First-principles data

With DFT (LDA), we obtain for Rb2CdPbTe4 in P4_2/mcm (remark: doubtful: it includes the strain energy of another functional's geometry) an energy relative to the I-42m ordering of 27.38 meV atom⁻¹.
With HSEsol, we obtain for AgCuIn2S4 in Ama2 (remark: doubtful: it includes the strain energy of another functional's geometry) an energy relative to the I-42m ordering of 38.12 meV atom⁻¹.
Calculations on Mg2CuGaSe4 in Ama2 with hybrid DFT (HSE06) yield an energy relative to the I-42m ordering of 27.80 meV atom⁻¹.
With DFT (r2SCAN), we obtain for Cu2CaGeTe4 in Ama2 (remark: doubtful: it includes the strain energy of another functional's geometry) an energy relative to the I-42m ordering of 83.83 meV atom⁻¹.
Calculations on MgAg2GeSe4 in Aem2 with DFT (r2SCAN) yield an energy relative to the I-42m ordering of 75.01 meV atom⁻¹.
Calculations on HfTi2Pt4Sb4 in Aem2 with DFT (r2SCAN) yield an energy relative to the I-42m ordering of -2.859 meV atom⁻¹.
Calculations on MgAg2GeTe4 in C2 with PET-OMAD-S (machine-learned potential) yield an energy relative to the I-42m ordering of -4.086 meV atom⁻¹.
With DFT (r2SCAN), we obtain for MgGa2SiAs4 in C2 an energy relative to the I-42m ordering of 22.82 meV atom⁻¹.
Calculations on MgHg2ZnSe4 in Aem2 with DFT (r2SCAN) (remark: doubtful: it includes the strain energy of another functional's geometry) yield an energy relative to the I-42m ordering of 1.288 meV atom⁻¹.
With DFT (r2SCAN), we obtain for Li3AgI4 in Amm2 an energy relative to the I-42m ordering of 0.265 meV atom⁻¹.
Calculations on Cu2InGaTe4 in Amm2 with hybrid DFT (HSE06) (remark: doubtful: it includes the strain energy of another functional's geometry) yield an energy relative to the I-42m ordering of 8.666 meV atom⁻¹.
With DFT (PBEsol), we obtain for Cu2ZnZrSe4 in Aem2 an energy relative to the I-42m ordering of 56.58 meV atom⁻¹.
With DFT (PBEsol), we obtain for Mg2SnSiN4 in Aem2 an energy relative to the I-42m ordering of 15.57 meV atom⁻¹.
With DFT (LDA), we obtain for Cu2CdSiTe4 in C2 (remark: doubtful: it includes the strain energy of another functional's geometry) an energy relative to the I-42m ordering of 16.50 meV atom⁻¹.
Calculations on MgIn2SnAs4 in C2 with DFT (r2SCAN) yield an energy relative to the I-42m ordering of 4.400 meV atom⁻¹.
With B3PW91, we obtain for CuCd2ScTe4 in C2 (remark: doubtful: it includes the strain energy of another functional's geometry) an energy relative to the I-42m ordering of -1.055 meV atom⁻¹.
Calculations on Cu2HgSnS4 in Ama2 with PET-OMat-S (machine-learned potential) yield an energy relative to the I-42m ordering of 58.09 meV atom⁻¹.
With PBEsol+D3(BJ), we obtain for BeCu2PbSe4 in Ama2 (remark: doubtful: it includes the strain energy of another functional's geometry) an energy relative to the I-42m ordering of 17.31 meV atom⁻¹.
Calculations on Al4AsSb3 in Amm2 with DFT (PBEsol) yield an energy relative to the I-42m ordering of 12.89 meV atom⁻¹.
With hybrid DFT (HSE06), we obtain for Cu3SbTe4 in Pmm2 (atomic ordering with Aem2 symmetry) (remark: doubtful: it includes the strain energy of another functional's geometry) an energy relative to the I-42m ordering of 76.86 meV atom⁻¹.
Calculations on PdSn3P4 in Pmm2 with SevenNet-l3i5 (machine-learned potential) yield an energy relative to the I-42m ordering of 21.29 meV atom⁻¹.